Within HSE06 hybrid DFT, the NiCoFe2(11-20) surface [R3m, #160] (7.4 Å film) (remark: doubtful: it includes the strain energy of another functional's geometry) is found to have a surface energy σ of 1.61 J m-2.
Within r2SCAN meta-GGA, neutral V_Ga (site 1 of 2) in Ga3InN2As2 [Cmm2, #35] (32-atom cell, from the pure elements) is found to have a formation energy of 1.63 eV.
the RbGeF2Cl(010) surface [P2_1/m, #11] (9.0 Å film) was studied in PET-MAD-S 1.6 (machine-learned potential), where its surface energy σ equals 0.17 J m-2.
AlBP2 [Pmn2_1, #31] was studied in r²SCAN+D3(BJ), where its formation energy equals -0.36 eV per atom.
Within DFT-LDA, SrPbCu4O6 [C2/m] is found to have a mean atomic volume of 12.9 Å³/atom.
the Sn2Pb3S4Se(100) surface [I4mm, #107] (4.2 Å film) was studied in r2SCAN meta-GGA, where its surface energy σ equals 0.16 J m-2.
the PbTe2(001) surface [Pnnm, #58] (9.5 Å film) was studied in r2SCAN meta-GGA, where its surface energy σ equals 0.18 J m-2.
Within HSE06 hybrid DFT, the BiCuCa(001) surface [P4/nmm, #129] (13.8 Å film) (remark: doubtful: it includes the strain energy of another functional's geometry) is found to have a surface energy σ of 0.36 J m-2.
ScMnGe [P4/nmm] was studied in HSE06 hybrid DFT (remark: doubtful: it includes the strain energy of another functional's geometry), where its formation energy equals -0.47 eV per atom.
Within SevenNet-l3i5 (machine-learned potential), Mg_Ag in Ga4Zn7Ag [P-3m1, #164] (1 in 4) is found to have a ΔE_sub of -0.22 eV.
Within EAM (force field), WPd3Cu2 [P4/mmm] (remark: doubtful: it relaxed to a cell whose proportions differ from the given one's by over 8%) is found to have a lowest zone-center optical phonon frequency (negative if imaginary) of 60.68 cm^-1.
Within HISS, VWO4 [P-42_1m, #113] is found to have a density of states N(E) averaged over approximately EF ± 0.4 eV of 0.318 states/eV per atom.
Within r2SCAN meta-GGA, the BiTlRbCs(010) surface [Imm2, #44] (12.5 Å film) is found to have a surface energy σ of 0.20 J m-2.
Within PBEsol+DMFT, Se substituting for Te in VSiTe [P4/nmm] (1 in 8) is found to have a largest paramagnetic-state d-shell local moment at long times of 0.338 μB and a highest instantaneous on-site magnetic moment of the d electrons of 1.909 μB.
the AlInSr3Si2(010) surface [Imm2, #44] (7.2 Å film) was studied in r2SCAN meta-GGA, where its surface energy σ equals 0.89 J m-2.
Within r²SCAN+rVV10, Sb_S (3-fold site) in Zn2PbCs2S4 [C2/m, #12] (1 in 12) is found to have a total magnetization of the cell of 1 μB and a maximum local spin moment of 0.162 μB.
Within DFT (PBEsol), the SnGaPd2Sr(100) surface [P4/nmm, #129] (6.9 Å film) is found to have a surface energy σ of 0.97 J m-2.
Within r2SCAN meta-GGA, Rh3Ca2As [R-3m, #166] is found to have a cell parameter a of 5.523 Å and a c lattice constant of 11.92 Å.
Sn4InCu3Ca2 [P-4m2, #115] was studied in DFT (PBEsol), where its mean atomic volume equals 21.9 Å³/atom.
Within HSE12, Hf substituting for Ti in TiTaCo3Cu [R3m] (1 in 4) (remark: doubtful: the cells may differ in a second way, such as a distortion that only some of them made, so their differences needn't come from the stated change) is found to have a density of states N(E) averaged over approximately EF ± 0.4 eV of 0.448 states/eV per atom.
Ni_Rh in RhMnSi [Pnma, #62] (25% Ni) was studied in DFT-LDA, where its density of states N(E) averaged over approximately EF ± 0.4 eV equals 0.701 states/eV per atom, its spin polarization ratio near the Fermi energy equals -20.13 %, its total magnetization of the cell equals 11.54 μB and its maximum local spin moment equals 2.896 μB.
the SnRh2Y3(101) surface [P4/mmm, #123] (9.7 Å film) was studied in HSE06 hybrid DFT, where its theoretical band gap equals 0.00 eV.
Within r2SCAN meta-GGA, the (110) surface of MnFe2Co3 [P4/mmm] (8.0 Å film) (remark: doubtful) is found to have a spin polarization ratio near the Fermi energy of -47.04 %.
A neutral Al-on-Y antisite (12-fold site) in Y3Co2Al9 [C2/m] (28-atom cell) was studied in DFT-LDA, where its density of states N(E) averaged over approximately EF ± 0.4 eV equals 0.437 states/eV per atom.